Simulation summary

ordered Si0.5Ge0.25Sn0.25 (P3m1) by PBEsol (remark: doubtful: the average over energy may be far from the value at the Fermi level itself, and can even change the other way) → near-Fermi-level density of states (DOS, window half-width ≈ 0.4 eV) 0.142 states/eV per atom
ScLiSn (F-43m) by MS2 → near-Fermi-level density of states (DOS, window half-width ≈ 0.4 eV) 0.196 states/eV per atom
rock-salt scandium monoarsenide (Fm-3m), neutral missing Sc atom, supercell size: 32 atoms by r²SCAN → near-Fermi-level density of states (DOS, window half-width ≈ 0.4 eV) 0.221 states/eV per atom
HfNbTa4Si12 (I222) by LAK → near-Fermi-level density of states (DOS, window half-width ≈ 0.4 eV) 0.258 states/eV per atom